| formula | space group | case | method | remark | result |
|---|---|---|---|---|---|
| 2H-WSe2 | P63/mmc | -0.8% uniaxial strain along [1-100] | PBE+D3(BJ) | - | E_strain 0.846 meV atom⁻¹; uniaxial stress (+ tensile, − compressive) -1.591 GPa |
| Hf3Zr2TiN6 | C2/m | +3.6% uniaxial strain along [001], other dimensions held | r²SCAN | doubtful | E_strain 19.38 meV atom⁻¹ |
| Pb4SnSe5 | I4/mmm | +1.2% biaxial strain in the (001) plane | GGA-PBE | - | E_strain 3.249 meV atom⁻¹; mean in-plane stress σ_∥ (positive = tensile) 1.401 GPa |
| B4N3P | No. 8 | (001) biaxial strain, ε = +1.5% | PET-OMat-S (machine-learned potential) | - | E_strain 6.187 meV atom⁻¹; mean in-plane stress σ_∥ (positive = tensile) 8.672 GPa |
| ordered Zr0.5Ti0.5Si2 | No. 38 | [010] axis strained uniaxially by +1% | r²SCAN | doubtful: it includes the strain energy of another functional's geometry | E_strain 2.049 meV atom⁻¹ |
| Mg4VN4 | No. 215 | (001) biaxial strain, ε = -2.4% | MACE-MPA-0 (machine-learned potential) | - | E_strain 12.87 meV atom⁻¹; mean in-plane stress σ_∥ (positive = tensile) -7.235 GPa |
| Fe2Mn | No. 139 | [110] axis strained uniaxially by -1.5% | MEAM (force field) | - | E_strain 0.326 meV atom⁻¹; uniaxial stress (+ tensile, − compressive) -0.528 GPa |
| kesterite-type Cu2HgSnSe4 | - | (001) biaxial strain, ε = -1% | PBEsol+D3(BJ) | - | E_strain 0.815 meV atom⁻¹; mean in-plane stress σ_∥ (positive = tensile) -0.532 GPa |